Al(Mg) Σ11 (332)/[1-10] symmetric tilt grain boundary, fcc Al host with Mg at the boundary, one segregated atom for every 1.12 nm² of boundary by r2SCAN meta-GGA (remark: not checked against measurements) -> ΔE_seg,FS from substitutional bulk Al, minimum-energy site on either fracture surface, negative if bound -0.53 eV